With optB88-vdW//r2SCAN+rVV10, we obtain for the reaction O-H* + Mo(PhEt)2 → O-Mo(PhEt)(PhEt·H)* (Mo(PhEt)2 = bis(ethylbenzene)molybdenum) at a full inhibitor layer of bis(dimethylamino)dimethylsilane (bound by SiMe2(NMe2)2 + H* → SiC4H12N* + C2H7N; 1.8 per nm²), less one molecule per cell, on a-Al2O3 (7.2 OH/nm²) (slab cell with a surface area of 1.11 nm²) (remark: not checked against measurements; an unconfirmed saddle; one patch of a glass that a learned potential made; the slab has a lower form) an energy of the transition state with respect to the separated reactants of 0.01 eV and a change in transition-state energy due to the inhibitor (inhibited − uninhibited, most favorable site on each) of -0.02 eV. Calculations on the isolated neutral Os–Pt diatomic system (lowest state identified, atoms colliding head-on, vs. initial relative kinetic energy) with scalar-relativistic CCSD(T) (remark: not checked against measurements; lacks spin-orbit coupling, which matters here) yield a closest-approach distance at 3 eV of 1.797 Å, a closest-approach distance at 10 eV of 1.650 Å, a closest-approach distance at 30 eV of 1.463 Å, a closest-approach distance at 100 eV of 1.230 Å and a closest-approach distance at 300 eV of 1.008 Å. With ωB97X-D3(BJ), we obtain for the transition state of the gas-phase ligand exchange Ni(CH2CHCH2)Cp + AlI3 → NiCpI + Al(CH2CHCH2)I2 (singlet pathway, elementary step 1 of 2) (remark: spin-contaminated) an Al-C internuclear distance for the bond formed in going from reactants to products of 2.13 Å and an aluminum-carbon bond order from Mayer analysis for the bond that the reaction forms of 0.66. With r2SCAN meta-GGA, we obtain for gamma-AgMgSb (crystal structure from r2SCAN) (remark: without dispersion, so weakly bound layers or chains may lie too far apart) a ballistic-limit conductance per cross-sectional area, current crossing the (001) plane of 0.138 ×10¹⁵ S/m², a ballistic-limit conductance per cross-sectional area, current crossing the (110) plane of 0.141 ×10¹⁵ S/m² and a ballistic-limit conductance per cross-sectional area, current crossing the (111) plane of 0.142 ×10¹⁵ S/m². With a collision-limit estimate on CCSD(T)//PBE0-D3(BJ), we obtain for the gas-phase reaction InMe(OMe)2 → In(OMe)2 + Me (remark: not checked against measurements) a log10 of an upper bound on the high-pressure rate constant in s⁻¹ at 200 °C of -11.5, a log10 of an upper bound on the high-pressure rate constant in s⁻¹ at 300 °C of -6.4 and a log10 of an upper bound on the high-pressure rate constant in s⁻¹ at 400 °C of -2.9. With HSE06 hybrid DFT, we obtain for Al substituting for Ga, with H added, near the a-SiO2/a-InGaZnO4 interface (6.4 Å deep in a-InGaZnO4, measured from interface 1) (remark: one site in one model; shallow levels aren't counted) a stable charge state across the a-InGaZnO4 band gap of 1 e. Calculations on the point defect Mg_i in tetragonal HfSiO4 (space group I4_1/amd) with r2SCAN meta-GGA (remark: this charge state isn't settled) yield a Bader charge of the Mg atom in charge state -2 of 1.75 e. With r2SCAN+rVV10, we obtain for a Hf atom (in Cl2Hf; bonded to 2 Cl, and to 3 Si of the surface) of reacted HfCl4 (split into Cl2Hf (on Si) and 2 × Cl (on Si)) on clean Si(100)-p(2×2) surface with asymmetric dimers (coverage = 0.85/nm2) (remark: other products may be lower) a smallest bonded Hf–Cl distance of 2.29 Å, a longest Hf–Cl bond length of 2.30 Å, a min. Hf-Si bond length (to surface) of 2.61 Å, a d_max(Hf–Si) to the surface of 2.97 Å and a vertical position with respect to the top non-H surface atom prior to adsorption of 1.4 Å.